Calculated properties

With r2SCAN+rVV10, we obtain for a Br atom (bonded to Si of the surface; one of 2 alike) of reacted Br2 (split into 2 × Br (on Si)) on Si(100)-(2×1), with one OH and one H on each dimer, and every OH on the same side of the row (coverage 0.85 per nm²) (remark: the surface is metastable, as it has a lower form; other products may be lower) a bond length Br-Si (to the surface) of 2.25 Å and a height above the adsorbate-free surface's top heavy atom of 0.2 Å.